DFT results

Calculations on Pb5MoNb2Te2 (P4/mmm, #123) with r²SCAN+rVV10 yield a net magnetization of 0.00 Bohr magnetons per atom.

Calculations on Cd2BaSb2 (P63/mmc, #194) with r2SCAN yield a modulus of rigidity of 18 GPa and an elastic modulus of 47 GPa.